compound & space group & system & functional & remark & result \\
\hline
NiSiY & Pnma & r2SCAN structure, axes b < a < c & hybrid DFT (HSE06) & - & ballistic conductance per unit area across the (001) plane 0.385 ×10¹⁵ S/m²; ballistic conductance per unit area across the (100) plane 0.404 ×10¹⁵ S/m²; ballistic conductance per unit area across the (010) plane 0.626 ×10¹⁵ S/m²; ballistic conductance per unit area across the (110) plane 0.574 ×10¹⁵ S/m²; ballistic conductance per unit area across the (101) plane 0.396 ×10¹⁵ S/m²; ballistic conductance per unit area across the (011) plane 0.589 ×10¹⁵ S/m² \\
LaRh3 & P63/mmc & r2SCAN structure & DFT-PBEsol & - & ballistic conductance per unit area across the (0001) plane 0.462 ×10¹⁵ S/m²; ballistic conductance per unit area across the (10$\bar{1}$0) plane 0.559 ×10¹⁵ S/m²; ballistic conductance per unit area across the (11$\bar{2}$0) plane 0.582 ×10¹⁵ S/m²; ballistic conductance per unit area across the (10$\bar{1}$1) plane 0.562 ×10¹⁵ S/m² \\
Heusler LiNi$_2$Sn & - & r2SCAN structure & hybrid DFT (HSE06) & the lattice has imaginary phonons at 295 K in one or more functionals & ballistic conductance per unit area across the (001) plane 1.00 ×10¹⁵ S/m²; ballistic conductance per unit area across the (110) plane 1.01 ×10¹⁵ S/m²; ballistic conductance per unit area across the (111) plane 1.05 ×10¹⁵ S/m² \\
TaB & Cmcm & - & hybrid DFT (HSE06) & not checked against measurements & ballistic conductance per unit area across the (111) plane 0.491 ×10¹⁵ S/m²; mean ballistic G/A, averaged over all planes 0.510 ×10¹⁵ S/m² \\
C$_2$LuNi & Amm2 & r2SCAN structure, axes a < b < c & hybrid DFT (HSE06) & the lattice has imaginary phonons at 295 K in one or more functionals & ballistic conductance per unit area across the (111) plane 0.430 ×10¹⁵ S/m² \\
L12 Ir$_3$Zr & - & - & hybrid DFT (HSE06) & not checked against measurements & ballistic conductance per unit area across the (001) plane 0.797 ×10¹⁵ S/m²; ballistic conductance per unit area across the (110) plane 0.784 ×10¹⁵ S/m²; ballistic conductance per unit area across the (111) plane 0.808 ×10¹⁵ S/m²; mean ballistic G/A, averaged over all planes 0.797 ×10¹⁵ S/m² \\
In$_5$Y$_3$ & Cmcm & r2SCAN structure, axes b < a < c & hybrid DFT (HSE06) & - & ballistic conductance per unit area across the (001) plane 0.323 ×10¹⁵ S/m²; ballistic conductance per unit area across the (100) plane 0.343 ×10¹⁵ S/m²; ballistic conductance per unit area across the (010) plane 0.258 ×10¹⁵ S/m²; ballistic conductance per unit area across the (110) plane 0.295 ×10¹⁵ S/m²; ballistic conductance per unit area across the (101) plane 0.321 ×10¹⁵ S/m²; ballistic conductance per unit area across the (011) plane 0.294 ×10¹⁵ S/m² \\
La7Ni16 & I-42m & r2SCAN structure & hybrid DFT (HSE06) & - & ballistic conductance per unit area across the (001) plane 0.206 ×10¹⁵ S/m²; ballistic conductance per unit area across the (100) plane 0.223 ×10¹⁵ S/m²; ballistic conductance per unit area across the (110) plane 0.226 ×10¹⁵ S/m²; ballistic conductance per unit area across the (101) plane 0.230 ×10¹⁵ S/m²; ballistic conductance per unit area across the (111) plane 0.230 ×10¹⁵ S/m² \\
Ge$_4$Hf$_3$Ni$_4$ & Immm & r2SCAN structure, axes a < b < c & r2SCAN + spin-orbit coupling & - & ballistic conductance per unit area across the (111) plane 0.225 ×10¹⁵ S/m² \\
NSn$_3$Zr$_5$ & P6$_3$/mcm & r2SCAN structure & hybrid DFT (HSE06) & - & ballistic conductance per unit area across the (0001) plane 0.346 ×10¹⁵ S/m²; ballistic conductance per unit area across the (10$\bar{1}$0) plane 0.237 ×10¹⁵ S/m²; ballistic conductance per unit area across the (11$\bar{2}$0) plane 0.239 ×10¹⁵ S/m²; ballistic conductance per unit area across the (10$\bar{1}$1) plane 0.320 ×10¹⁵ S/m² \\
Ba3Ge5 & Cmcm & r2SCAN structure, axes b < a < c & hybrid DFT (HSE06) & - & ballistic conductance per unit area across the (111) plane 0.209 ×10¹⁵ S/m² \\
AuSbTl & Pna2$_1$ & r2SCAN structure, axes c < a < b & hybrid DFT (HSE06) & without dispersion, so weakly bound layers or chains may lie too far apart & ballistic conductance per unit area across the (111) plane 0.102 ×10¹⁵ S/m² \\
In$_4$PtSr & Cmcm & r2SCAN structure, axes a < c < b & DFT (r2SCAN) & - & ballistic conductance per unit area across the (111) plane 0.462 ×10¹⁵ S/m² \\
tetragonal PSn & - & r2SCAN structure & DFT-PBEsol & - & ballistic conductance per unit area across the (001) plane 0.235 ×10¹⁵ S/m²; ballistic conductance per unit area across the (100) plane 0.782 ×10¹⁵ S/m²; ballistic conductance per unit area across the (110) plane 0.675 ×10¹⁵ S/m²; ballistic conductance per unit area across the (101) plane 0.666 ×10¹⁵ S/m²; ballistic conductance per unit area across the (111) plane 0.632 ×10¹⁵ S/m² \\
AgMgY & P$\bar{6}$2m & r2SCAN structure & LAK & - & ballistic conductance per unit area across the (0001) plane 0.649 ×10¹⁵ S/m²; ballistic conductance per unit area across the (10$\bar{1}$0) plane 0.384 ×10¹⁵ S/m²; ballistic conductance per unit area across the (11$\bar{2}$0) plane 0.384 ×10¹⁵ S/m²; ballistic conductance per unit area across the (10$\bar{1}$1) plane 0.639 ×10¹⁵ S/m² \\
H$_2$NaPd$_3$ & Cmmm & r2SCAN structure, axes c < a < b & r2SCAN + spin-orbit coupling & - & ballistic conductance per unit area across the (001) plane 0.626 ×10¹⁵ S/m²; ballistic conductance per unit area across the (100) plane 0.362 ×10¹⁵ S/m²; ballistic conductance per unit area across the (010) plane 0.443 ×10¹⁵ S/m²; ballistic conductance per unit area across the (110) plane 0.370 ×10¹⁵ S/m²; ballistic conductance per unit area across the (101) plane 0.584 ×10¹⁵ S/m²; ballistic conductance per unit area across the (011) plane 0.604 ×10¹⁵ S/m² \\